{"compound": "CsRh2As2 (cesium rhodium arsenide)", "space_group": "I4/mmm", "system": "(101) face, 11.5 Å thick film", "method": "SevenNet-l3i5 (machine-learned potential)", "surface formation energy [J/m2]": 0.55}
{"compound": "Ru2PtCuAl2 intermetallic", "space_group": "P4/mmm", "system": "(110) face, 6.4 Å thick film", "method": "PET-MAD-S 1.6 (machine-learned potential)", "surface formation energy [J/m2]": 2.00}
{"compound": "V7Ru", "space_group": "I4/mmm", "system": "(100) surface, 8.4 Å film", "method": "PET-OMat-S (machine-learned potential)", "surface formation energy [J/m2]": 2.61}
{"compound": "NbCu2 intermetallic", "space_group": "P6/mmm", "system": "(11-20) face, 10.6 Å thick film", "method": "optB86b-vdW", "remark": "doubtful: it includes the strain energy of another functional's geometry", "surface formation energy [J/m2]": 2.46}
{"compound": "Ti6N2O", "space_group": "P-31m", "system": "(10-10) surface, 13.4 Å film", "method": "DFT (PBEsol)", "surface formation energy [J/m2]": 2.83}
{"compound": "Ta4Ga2C (tantalum gallium carbide)", "space_group": "Pbam", "system": "(100) face, 3.6 Å thick film", "method": "hybrid DFT (HSE06)", "remark": "doubtful: it includes the strain energy of another functional's geometry", "surface formation energy [J/m2]": 2.53}
{"compound": "NbMoO4 (niobium molybdenum oxide)", "space_group": "I-4m2", "system": "(100) face, 6.0 Å thick film", "method": "HSE12s+SOC", "remark": "doubtful: it includes the strain energy of another functional's geometry", "surface formation energy [J/m2]": 1.21}
{"compound": "VWMoGe6 (vanadium tungsten molybdenum germanide)", "space_group": "Fmm2", "system": "(100) face, 4.6 Å thick film", "method": "DFT (PBEsol)", "surface formation energy [J/m2]": 1.71}
{"compound": "Hf6InN (hafnium indium nitride)", "space_group": "R-3", "system": "(11-20) face, 12.6 Å thick film", "method": "optB88-vdW", "remark": "doubtful: it includes the strain energy of another functional's geometry", "surface formation energy [J/m2]": 2.09}
{"compound": "BaRh2Zn intermetallic", "space_group": "R-3m", "system": "(11-20) face, 8.8 Å thick film", "method": "PET-OMat-S (machine-learned potential)", "surface formation energy [J/m2]": 0.92}
{"compound": "NiTi2O5 (nickel titanium oxide)", "space_group": "Cmcm", "system": "(001) face, 9.8 Å thick film", "method": "DFT (PBEsol)", "surface formation energy [J/m2]": 1.30}
{"compound": "Ir2Pt", "space_group": "I4/mmm", "system": "(100) surface, 6.8 Å film", "method": "PET-MAD-S 1.6 (machine-learned potential)", "surface formation energy [J/m2]": 2.60}
{"compound": "IrCo5 intermetallic", "space_group": "Cm", "system": "(010) face, 5.1 Å thick film", "method": "SevenNet-0 (machine-learned potential)", "surface formation energy [J/m2]": 2.63}
{"compound": "AgCu", "space_group": "R-3m", "system": "(11-20) surface, 6.9 Å film", "method": "rMS-RPBEl", "remark": "doubtful: it includes the strain energy of another functional's geometry", "surface formation energy [J/m2]": 1.07}
{"compound": "KNaMoO2F4", "space_group": "P4/nmm", "system": "(100) surface, 6.0 Å film", "method": "PET-OMat-S (machine-learned potential)", "surface formation energy [J/m2]": 0.19}
{"compound": "BaSc2As2 (barium scandium arsenide)", "space_group": "I4/mmm", "system": "(101) face, 12.5 Å thick film", "method": "PET-OMat-S (machine-learned potential)", "surface formation energy [J/m2]": 0.74}